First-principles data

| Formula | Space group | Theory | Result | experiment |
|---|---|---|---|---|
| Mn$_{3}$(P$_{2}$O$_{7}$)$_{2}$ | P2$_{1}$/c, #14 | r2SCAN+U | bulk modulus B 61 GPa | - |
| K2SiTe4 | P21/c | HSEsol | computed electronic band gap 2.22 eV | - |
| calcium titanium arsenide (CaTiAs$_{2}$) | R-3m, #166 | DFT-r2SCAN | magnetic moment 0.00 μB/atom | - |
| CdSeO$_{4}$ | F-43m, #216 | DFT-r2SCAN | formation enthalpy -0.80 eV per atom | CdSeO4 (phase not stated): formation enthalpy = -151.3 kcal/mol, or -1.094 eV/atom (298 K) |
| NaCl-type ThC | - | DFT-PBEsol | G 75 GPa; elastic modulus 191 GPa | - |
| NaIO3 | R3m | AFQMC on cohesion (against r2SCAN) | ΔE$_{coh}$ (AFQMC − DFT) 0.00 eV per atom | - |
| Al$_{3}$O$_{3}$N | R-3m, #166 | DFT-r2SCAN | G 150 GPa; elastic modulus 370 GPa | Al3O3N (spinel, Fd-3m): Young's modulus = 330 GPa (298 K) |
| Mg$_{2}$TeSe | P-4m2, #115 | GW (G₀W₀@HSE06) | computed electronic band gap 3.83 eV | - |